low quartz SiO<sub>2</sub>(10-10) with 7.6 vicinal silanols per square nanometre, etch step (*O)Si(OH)3 + H2O(g) → *OH + Si(OH)4(g) (H2O breaking the last Si-O back bond, with a neighbouring group of the surface as the proton's relay; once the site has reacted with 2 H2O), 1.31 nm² slab model by r2SCAN+rVV10 (remark: this method missed its lab check on barriers) -> E(TS) − E(adsorbed reactants) 1.92 eV, transition-state energy minus the sum of the isolated reactant energies 1.10 eV, transition-state energy relative to the adsorbed products 1.42 eV
orthorhombic Hf<sub>0.5</sub>Zr<sub>0.5</sub>O<sub>2</sub>(100) slab supported on non-crystalline SiO<sub>2</sub>, O atom (bonded to 2 Hf at 2.05 to 2.59 Å and 2 Zr at 2.08 to 2.12 Å; 2.8 Å from the defect's centre; 2.9 Å into the orthorhombic Hf0.5Zr0.5O2 from the interface) at an O vacancy (charge 0; 4.5 Å into the orthorhombic Hf0.5Zr0.5O2 from the interface) in a stack by HSE06 ΔSCF (remark: atoms' shifts narrowly missed their lab check; one small model of the interface; the alloy is an ordered stand-in) -> O 1s BE shift with respect to the mean line of pristine o-Hf<sub>0.5</sub>Zr<sub>0.5</sub>O<sub>2</sub> 0.10 eV
reaction Ir(C2H4)(Cp)* → Ir(C2H4)* + (Cp)* on Ir(111) by harmonic transition-state theory on RPBE//rev-vdW-DF2 -> log10 of the reverse reaction rate per site in s⁻¹ at unit coverages and 300 °C 5.0
amorphous Si<sub>2</sub>N<sub>2</sub>O with NH<sub>2</sub>, OH and NH surface densities of 1.7, 3.4 and 3.4 nm⁻², respectively, etch step (*N)(*O)2Si(NH2) + H2O(g) → (*N)(*O)Si(NH2)(OH) + *OH (H2O breaking the Si-O back bond), Si center, neighbors before reaction O (1.63 Å), O (1.64 Å), N (1.71 Å) and N (1.72 Å), scission of the 1.63 Å bond, 1.18 nm² cell by RPBE//r2SCAN+rVV10 (remark: not checked against measurements; its edge-sharing tetrahedra may be unusually reactive; one patch of a glass that a learned potential made; one site of one small amorphous model; the surface is metastable, as it has a lower form) -> ΔE (separated reactants → product) 0.79 eV
a-InZnO (In:Zn = 1:5), In atom (bonded to 5 O; 2.85 Å from the defect) at an O vacancy holding two H (charge +2; as one H on metal and a hydroxyl; the missing O was bonded to 2 In and 2 Zn; nearest metals Zn at 1.9 Å, Zn at 1.9 Å, In at 2.6 Å, In at 2.9 Å and Zn at 3.3 Å) by HSE06 on r2SCAN geometries (remark: such values missed their lab check, which had only other elements; a learned potential made the glass) -> indium-115 quadrupolar coupling C_Q 261 MHz
amorphous In-Ga-Zn oxide (In:Ga:Zn = 2:1:3), Zn atom (bonded to 4 O; 3.17 Å from the defect) at an O vacancy (charge 0; the missing O was bonded to 1 In and 3 Zn; nearest metals In at 1.4 Å, Zn at 1.9 Å, Zn at 2.0 Å, Zn at 2.2 Å and Zn at 3.2 Å) by LAK on r2SCAN geometries (remark: such values missed their lab check; a learned potential made the glass) -> electric quadrupole interaction constant C_Q(⁶⁷Zn) 16.5 MHz
Cl2 adsorbed on fluorinated bixbyite In2O3(111), with 3.4 bridging F per nm², coverage 0.56 per nm², intact by r2SCAN+rVV10 -> adsorbate net charge from Bader analysis -0.01 e, adsorbate-induced shift of the vacuum level -0.11 eV
(0001) face of ruthenium with 25% of its hcp hollows filled by oxygen in a 2×2 superstructure, C atom (bonded to 3 F, and to Ru of the surface) of intact adsorbed CF3, adsorbate coverage of 0.99 per nm² by r2SCAN ΔSCF on r2SCAN+rVV10 geometries (remark: its lab check passed, but had no case like this) -> BE(C 1s) relative to the Fermi edge with single-line experimental calibration 288.96 eV
Al substitution for Hf at the (011) twin boundary in m-HfO<sub>2</sub>, substituting on the most compressed Hf site, charge -1, one solute atom per 1.13 nm² by r2SCAN (remark: not checked against measurements; no finite-size charge correction; the two grains differ in potential) -> E<sub>seg</sub> relative to a substitutional site in bulk HfO<sub>2</sub> (negative if bound) -0.66 eV
1T-hafnium disulfide [P-3m1], I<sub>S</sub>, Δμ<sub>i</sub> = 0 for all elements, relative to the elemental phases by r2SCAN+rVV10 with HSE06 band edges (remark: not converged with the cell's size; not checked against measurements) -> ΔH<sub>f</sub> (E<sub>F</sub> = E<sub>VBM</sub> + E<sub>g</sub>/2) 0.67 eV, favored charge state for the Fermi level at the gap center 1 e
beta-Si3N4 [P63/m], Re on Si's site, charge 0, spin 1/2, about Cs symmetry, nucleus: Si with 4 N at 1.71 to 1.75 Å, 2.98 Å from the atom with the most spin, mean of 2 alike by PBEsol on HSE06 geometries (remark: the isotropic part lacks core polarization) -> ²⁹Si a<sub>iso</sub> -3.81 MHz, anisotropic part b of the silicon-29 hyperfine interaction (where A∥ = a + 2b) -1.08 MHz
zinc-blende gallium phosphide, Ni<sub>Ga</sub>, spin state with total moment 2 μB for defect charge -1 and 1 μB for defect charge -2 by HISS (remark: such values missed their lab check) -> reorganisation energy λ for q = -1, starting at the q = -2 equilibrium geometry 0.17 eV, dimensionless Huang–Rhys coupling constant S for the defect relaxing in charge state -1 from its charge -2 geometry 7.8, effective mode energy in charge state -1, one-dimensional -1/-2 configuration coordinate 20 meV, reorganisation energy λ for q = -2, starting at the q = -1 equilibrium geometry 0.16 eV, dimensionless Huang–Rhys coupling constant S for the defect relaxing in charge state -2 from its charge -1 geometry 7.3, effective mode energy in charge state -2, one-dimensional -1/-2 configuration coordinate 20 meV
amorphous form of Ga<sub>2</sub>O<sub>3</sub>, Ga atom (with a share of the trapped electrons; neighbours O at 1.88 and 1.99 Å; H at 1.58 Å; nearest metal Ga at 2.40 Å; 1.0 Å from the defect) at an O vacancy with one H 2.3 Å away (charge -1; as H on metal; the missing O was bonded to 3 Ga; the metals nearest to the vacant site are Ga at 1.0 Å, Ga at 1.7 Å, Ga at 3.0 Å, Ga at 3.5 Å and Ga at 3.6 Å) by LAK ΔSCF on r2SCAN geometries (remark: not checked against measurements; a learned potential made the glass; metals trap two of the electrons; includes a lasting rearrangement of the glass; without the cell's charged background, about 0.2 eV higher per unit of positive charge) -> ΔE<sub>B</sub>(Ga 2p) with respect to the pristine-film Ga average -0.41 eV
wurtzite GaN [P63mc], As on N's site next to interstitial F, charge 0, spin 1/2, about Cs symmetry, nucleus: Ga with 4 N at 1.93 to 1.95 Å, 4.5 Å from the atom with the most spin, mean of 2 alike by DD-PBE0 on HSE06 geometries (remark: this charge is never the stable one) -> ⁶⁹Ga nuclear quadrupole coupling eQV_zz/h 6.54 MHz, Voronoi spin population of the atom 0.003 electrons
cubic yttrium oxide [Ia-3], Zn<sub>Y</sub>, Y site with 6 O ligands, mean bond length 2.28 Å, net spin moment 0 μB when the charge is -1 and 1 μB when it is -2 by HSE06 (remark: it has rearranged away from the named sites; one charge is never the lowest (negative U); from an extrapolated curve; such values missed their lab check) -> reorganisation energy λ for q = -2, starting at the q = -1 equilibrium geometry 1.64 eV
Cl–Si(111) (one Si–Cl bond per top-layer atom), Ru atom (in O2Ru; bonded to 2 O, and to Cl of the surface) of reacted RuO4 (split into ClO2Ru (with Cl from the slab, on Si) and 2 × O (on Si)), adsorbate coverage of 0.87 per nm² by r2SCAN ΔSCF on r2SCAN+rVV10 geometries (remark: its lab check passed, but had no case like this; its calibration, in a metal, may not carry over; other products may be lower; less sure, as electrons probably drifted into a level that the hole pulls down; functionals disagree widely; less sure for a transition metal in a compound) -> BE(Ru 3d5/2) relative to E<sub>vac</sub> of the surface prior to adsorption (single-line experimental calibration) 287.74 eV